First-principles data

crystal & symmetry & case & functional & volume [Å³ per atom] \\
\hline
HgMnS$_2$ & P3m1, trigonal & - & HISS & 24 \\
LaRh2PdB & P4/mmm & - & HSE06 & 16 \\
ZnAgPdPt & Pmmm, orthorhombic & - & r2SCAN & 15 \\
BaRh3B2 & P6/mmm & -1% biaxial strain in the (0001) plane & PBEsol & 14 \\
TaAs$_2$ & P4/nmm, tetragonal & - & r²SCAN+SOC & 18 \\
ordered Ga$_{0.5}$Al$_{0.5}$P & P3m1, trigonal & uniaxial strain ∥ [11$\bar{2}$0]: +3% & GFN1-xTB (tight binding) & 22 \\
Hf3NbCN3 & Pmm2 & - & r²SCAN-L & 12 \\
Pb$_3$Si$_5$ & I$\bar{4}$2m, tetragonal & - & r2SCAN & 27 \\